Formula & Symmetry & System & Method & Remark & Result & expt. \\
\hline
orthorhombic Fe-Pd-Pt-Ni compound Fe$_2$PdPtNi$_4$ & Pmm2, #25 & - & EAM (force field) & - & atomic volume 11.9 Å^3/atom & - \\
monoclinic ordered Sn$_{0.25}$Si$_{0.75}$O$_2$ & C2/m, #12 & biaxial ε$_∥$ = -0.5%, (100) plane & SevenNet-0 (machine-learned potential) & - & strain energy per atom 0.675 meV atom⁻¹; mean in-plane stress σ$_∥$ (positive = tensile) -2.369 GPa & - \\
tetragonal In$_3$P$_2$As & I-4m2, #119 & - & GGA-PBEsol & doubtful: the gap is so narrow that the bands may be inverted & hole eff. mass (directional harmonic avg.) 0.052 m_e & - \\
rhombohedral lanthanum orthoferrite & R-3c, #167 & initialized in the R-3c phase & GGA-PBEsol & - & cell length a 5.446 angstrom; length of lattice vector c 13.12 angstrom; density ρ 7.177 g/cm³; average nearest-neighbor distance ⟨d$_{NN}$⟩ 2.038 angstrom; min. NN distance for Fe 1.933 angstrom & LaFeO3 (orthorhombic perovskite, Pbnm, Pnma): density 6.705 g/cm³ (powder, XRD Rietveld refinement) \\
cubic BaSrZrSnO$_6$ & F-43m, #216 & - & DFT-LDA & - & cell length a 8.154 angstrom; density ρ 6.504 g/cm³; average nearest-neighbor distance ⟨d$_{NN}$⟩ 2.203 angstrom; minimum first-shell distance around Sn 2.030 angstrom; maximum first-shell Sn–neighbour separation r$_{max}$ 2.030 angstrom & - \\
InNaO & P4/mmm & - & GGA-PBE & - & density ρ 4.883 g/cm³; average nearest-neighbor distance ⟨d$_{NN}$⟩ 2.302 angstrom; cell length a 3.411 angstrom; length of lattice vector c 4.494 angstrom; mean bond length between the Na site and its 2 nearest neighbours 2.412 angstrom & - \\
orthorhombic ordered Ta$_{0.6}$Nb$_{0.4}$N & Amm2, #38 & biaxial ε$_∥$ = +0.5%, (001) plane & r²SCAN & - & N(E) within ~0.2 eV of E$_F$ 0.036 states/eV per atom; strain energy per atom 1.336 meV atom⁻¹; mean in-plane stress σ$_∥$ (positive = tensile) 3.886 GPa & - \\
tetragonal Fe-Ni-Zn compound Fe$_2$Ni$_3$Zn & P4/mmm, #123 & - & vdW-DF2 & - & calculated bandgap energy 0.00 eV & - \\